{"compound": "ordered Hg₀.₅Zn₀.₅I₂", "space_group": "C2/c", "method": "vdW-DF-cx", "formation energy [eV/atom]": -0.4}
{"compound": "double perovskite BiCl₆Cs₂Na", "method": "r²SCAN", "formation energy [eV/atom]": -1.9}